First-principles data

Q: What does DFT-PBE give for the L11 PtCu (10-10) surface (3.9 Å slab)?
A: The density of states N(E) averaged over approximately E_F ± 0.2 eV is 0.870 states/eV per atom.

Task: estimate the LAK result for an ultrathin sheet of HfZrS4.
Answer: IP 6.82 eV

Task: estimate the DFT-PBEsol result for an As atom occupying a Ge lattice site (As_Ge) (next to 1 Si and 3 Sn) in Sn2SiGe3 in P3m1 (1 out of 12).
Answer: substitutional energy 0.15 eV

Q: What does HSE06@PBE give for the rock-salt CaSe (001) surface in Fm-3m (8.8 Å slab)?
A: The IP is 5.33 eV.

Task: estimate the DFT-PBE result for the Ge5SSeTe3 (010) surface in Cm (6.2 Å slab).
Answer: specific surface energy 0.30 J/m2

Task: estimate the r2SCAN+D3(BJ) result for SbBr3 in R-3.
Answer: unit-cell edge length a 7.174 angstrom, length of lattice vector c 19.16 angstrom, density 4.218 g/cc, mean NN distance 2.621 angstrom and avg. interlayer spacing 6.385 angstrom
When SbBr3 (phase not stated) is measured, the density is 4.35 g/cm³ (298 K).

Q: What does PBE+D3 give for an ultrathin sheet of InGaSeTe in R3m (thickness 1 layer) (remark: doubtful)?
A: The IP is 4.87 eV.

Q: What does DFT-PBEsol give for the (110) surface of InN in F-43m (14.1 Å film)?
A: The EA is 4.92 eV.
When InN (P63mc) is measured, the electron affinity is 5.7 eV.

Q: What does rev-vdW-DF2 give for an ultrathin sheet of In2TeSe in P3m1 (number of layers: 3)?
A: The cleavage energy E_cl is 0.27 J/m2.

Task: estimate the revTPSS result for a neutral B-site vacancy (V_B) in MgAlB4 in Immm (24-site supercell).
Answer: density of states N(E) averaged over approximately E_F ± 0.4 eV 0.154 states/eV per atom

Q: What does DFT-PBE give for a neutral Al vacancy (next to 10 Al and 2 Mo) in MoAl5 in P-1 (36-atom cell, Mo-rich)?
A: The defect formation energy is 0.77 eV.

Task: estimate the DFT-PBE result for neutral antisite Al on the Ga sublattice (Al_Ga) in GaAlAs2 in Pmc2_1 (supercell size: 32 atoms, reference: pure elements).
Answer: defect formation energy -0.29 eV